Simulation summary

We ran r2SCAN on r2SCAN+rVV10 geometries on an I atom (bonded to Hf; one of 2 alike) of intact adsorbed HfI4 on hydroxylated monoclinic ZrO2(-111), with 4.5 bridging OH per nm² (coverage 0.75 per nm²) (remark: a bond of the surface opens) and found that its I Bader charge (ground state) is -0.59 e, its net Bader charge of the core-ionized iodine atom, core-hole charge included is 0.10 e, its adsorbate Bader electron gain in the core-hole state (overstates charge transfer) is 0.20 and its peak-to-peak variation of the initial-state iodine 3d5/2 shift among like atoms is 0.27 eV.
When I migration by the interstitial mechanism in RhSi (Pnma) (at rest I takes a site of Si and pushes that atom out, at the highest saddle for diffusion along [010], I next to 5 Rh and 4 Si, host Rh/Si displaced off the lattice sites) is calculated with r²SCAN, the net Bader charge of iodine is 0.08 e and the iodine atomic volume V from Bader partitioning is 19.6 Å3.